Computed values

| compound | space group | functional | result |
|---|---|---|---|
| CuDyPbSe3 | Pnma | r2SCAN | rms displacement of Cu along the a axis at 298 K 0.119 Å; b-axis RMS displacement of Cu at 298 K 0.134 Å; root mean square atomic displacement (Cu, ∥ c, 298 K) 0.137 Å; rms displacement of Se along the a axis at 298 K 0.103 Å; b-axis RMS displacement of Se at 298 K 0.095 Å; root mean square atomic displacement (Se, ∥ c, 298 K) 0.101 Å |
| InMnLa3S7 | P6_3 | r2SCAN | root mean square atomic displacement (S, ∥ c, 298 K) 0.102 Å; rms thermal displacement of S atoms normal to the c axis at 298 K 0.098 Å |
| CuSm3SiS7 | P6_3 | r2SCAN | root mean square atomic displacement (S, ∥ c, 298 K) 0.088 Å; rms thermal displacement of S atoms normal to the c axis at 298 K 0.085 Å |
| Mg5CaSe6 | C2/m | r2SCAN | rms displacement of Se along the a axis at 298 K 0.089 Å; b-axis RMS displacement of Se at 298 K 0.089 Å; root mean square atomic displacement (Se, ∥ c, 298 K) 0.090 Å |
| IrMgBa3O6 | R-3c | r2SCAN | root mean square atomic displacement (Ba, ∥ c, 298 K) 0.081 Å; rms thermal displacement of Ba atoms normal to the c axis at 298 K 0.080 Å; root mean square atomic displacement (Mg, ∥ c, 298 K) 0.076 Å; rms thermal displacement of Mg atoms normal to the c axis at 298 K 0.087 Å; root mean square atomic displacement (Ir, ∥ c, 298 K) 0.056 Å; rms thermal displacement of Ir atoms normal to the c axis at 298 K 0.061 Å |
| Mg2BN2Br | C2/c | r2SCAN | rms displacement of N along the a axis at 298 K 0.082 Å; b-axis RMS displacement of N at 298 K 0.088 Å; root mean square atomic displacement (N, ∥ c, 298 K) 0.096 Å; rms displacement of Br along the a axis at 298 K 0.102 Å; b-axis RMS displacement of Br at 298 K 0.099 Å; root mean square atomic displacement (Br, ∥ c, 298 K) 0.145 Å |
| MgK2F4 | I4/mmm | r2SCAN | root mean square atomic displacement (K, ∥ c, 298 K) 0.105 Å; rms thermal displacement of K atoms normal to the c axis at 298 K 0.118 Å; root mean square atomic displacement (Mg, ∥ c, 298 K) 0.090 Å; rms thermal displacement of Mg atoms normal to the c axis at 298 K 0.079 Å; root mean square atomic displacement (F, ∥ c, 298 K) 0.111 Å; rms thermal displacement of F atoms normal to the c axis at 298 K 0.115 Å |
| GeSeS | P21/c | r2SCAN+rVV10 | rms displacement of Ge along the a axis at 298 K 0.143 Å; b-axis RMS displacement of Ge at 298 K 0.128 Å; root mean square atomic displacement (Ge, ∥ c, 298 K) 0.116 Å; rms displacement of Se along the a axis at 298 K 0.139 Å; b-axis RMS displacement of Se at 298 K 0.138 Å; root mean square atomic displacement (Se, ∥ c, 298 K) 0.155 Å |